(101̄0) AlIn₂N₃ surface (P3̄m1, trigonal), thickness t = 8.2 Å by r2SCAN+D3(BJ)-ATM => surface energy σ 2.5 J/m2
(100) Cs₃H₂F surface (I4/mmm, tetragonal), thickness t = 8.7 Å by HSEsol (remark: doubtful: it includes the strain energy of another functional's geometry) => surface energy σ 0.2 J/m2
(110) GaFeV surface (I4mm, tetragonal), thickness t = 14.1 Å by HSE06 (remark: doubtful: it includes the strain energy of another functional's geometry) => surface energy σ 1.9 J/m2
YRh2Zn4 (P42/mnm), (100) surface, 7.4 Å film by r2SCAN+SOC (remark: doubtful: it includes the strain energy of another functional's geometry) => surface energy σ 1.6 J/m2
LaSe2 (P21/c), (001) surface, 16.8 Å film by LDA (remark: doubtful: it includes the strain energy of another functional's geometry) => surface energy σ 0.9 J/m2
(001) KCsO surface (C2/m, monoclinic), thickness t = 6.8 Å by MACE-MPA-0 (machine-learned potential) => surface energy σ 0.2 J/m2
(0001) Cd₂EuSb₂ surface (P3̄m1, trigonal), thickness t = 22.3 Å by PET-OMat-S (machine-learned potential) => surface energy σ 0.3 J/m2
(100) HgCd₄S₅ surface (Imm2, orthorhombic), thickness t = 8.3 Å by LDA (remark: doubtful: it includes the strain energy of another functional's geometry) => surface energy σ 0.5 J/m2